Within r²SCAN+U and HSE06, Mg₂FeSbO₆ (R3) is found to have a highest polar longitudinal frequency of 752 cm-1.
La₃AsO₃ (C2/m) was studied in DFT (r2SCAN), where its highest polar longitudinal frequency equals 547 cm-1.
InGaS3 (P61) was studied in DFT (r2SCAN), where its highest polar longitudinal frequency equals 392 cm-1.
matlockite-type samarium oxychloride was studied in DFT (r2SCAN), where its highest polar longitudinal frequency equals 563 cm-1.
Within DFT (r2SCAN), Hf₂Ni₂AlBi (I4̄2d) is found to have a highest polar longitudinal frequency of 315 cm-1.
SrRu₂O₆ (P3̄1m) was studied in PBEsol+U, where its highest polar longitudinal frequency equals 660 cm-1.
MgCd₃Te₄ (P4̄3m) was studied in r²SCAN and r²SCAN+rVV10, where its highest polar longitudinal frequency equals 263 cm-1.
Within DFT (r2SCAN), M-fergusonite terbium niobate is found to have a highest polar longitudinal frequency of 843 cm-1.
Within DFT (r2SCAN), Li10PbSi2O10 (C2/m) is found to have a highest polar longitudinal frequency of 1016 cm-1.
Within DFT (r2SCAN), La₂ZrO₅ (Pnma) is found to have a highest polar longitudinal frequency of 666 cm-1.
NH₄Fe(HCO₂)Cl₂ (C2/c) was studied in r²SCAN+U+rVV10 and HSE06 (remark: has imaginary modes), where its highest polar longitudinal frequency equals 3404 cm-1.
Within DFT (r2SCAN), Sr₂TiSnO₆ (C2/m) is found to have a highest polar longitudinal frequency of 762 cm-1.